Calculated properties

C₇H₁₁NO₄S [P1̄]
functional: r2SCAN+rVV10 shifted to the HSE06 gap
refractive index at long wavelengths: 1.71
electronic permittivity: 2.92
refractive index at 589 nm: 1.74
birefringence at long wavelengths: 0.236
birefringence at 589 nm: 0.270
Abbe number: 30

Ni2SnTe2 [P63/mmc]
functional: r2SCAN+rVV10
elastic constant (C11): 135 GPa
elastic constant (C12): 72.1 GPa
elastic constant (C13): 31.7 GPa
elastic constant (C33): 56.0 GPa
elastic constant (C44): 22.0 GPa

Na₂TiP₂O₈ [P3̄]
functional: r2SCAN meta-GGA
electrons per atom (filled shells, Ti 3d): 1.9
band centre from the valence band top (filled shells, Ti 3d): -3.71 eV
electrons per atom (filled shells, P 3p): 1.0
band centre from the valence band top (filled shells, P 3p): -4.79 eV
electrons per atom (filled shells, O 2p): 5.0
band centre from the valence band top (filled shells, O 2p): -2.51 eV

GaSc₄SiN₂ [P6̄m2]
functional: r2SCAN meta-GGA
energy of formation: -1.35 eV per atom

C₃₆H₂₈N₂NiO₂ [P1̄]
functional: r2SCAN+rVV10
electron mass (at 3° from c): 2.6 m_e
electron mass (at 16° from a): 15 m_e
electron mass (at 16° from the normal to the ac plane): 31 m_e

Pd₂TlS₃ [P3̄m1]
functional: r2SCAN meta-GGA
distance to the next valence band: 0.36 eV

CuAg₂NaCl₅ [Cmc2₁]
functional: r2SCAN+U+rVV10
plasma frequency: 0.52 eV
rms Fermi velocity: 0.94 ×10⁵ m/s
resistivity times mean free path: 199 ×10⁻¹⁶ Ω m²
lowest plasma frequency: 0.10 eV
highest plasma frequency: 0.86 eV
resistivity times mean free path along best axis: 80.5 ×10⁻¹⁶ Ω m²

ZnAuBa₂ [Amm2]
functional: r2SCAN meta-GGA
energy of formation: -0.48 eV per atom

MgRh6Ir [Fm-3m]
functional: r2SCAN meta-GGA
mean Bader basin volume (Mg): 4.8 Å³
mean Bader basin volume (Rh): 15.1 Å³
mean Bader basin volume (Ir): 15.6 Å³

Rh₂Ba₂Ge [C2/c]
functional: r2SCAN meta-GGA
interband ε2 (0.5 eV): 31
interband ε2 (0.75 eV): 25
interband ε2 (1 eV): 31
interband ε2 (1.25 eV): 22
interband ε2 (1.5 eV): 17
interband ε2 (2 eV): 17

Ag₄Se₂F [Cmcm]
functional: r2SCAN meta-GGA
field gradient Vzz (Se): -13.9 ×10²¹ V/m²
field gradient's asymmetry (Se): 0.47
field gradient Vzz (F): 3.17 ×10²¹ V/m²
field gradient's asymmetry (F): 0.12

Sr₂AsN₂ [C2/m]
functional: r2SCAN meta-GGA
energy above hull: 84 meV/atom
cohesive energy: 4.03 eV/atom
density: 3.98 g/cm³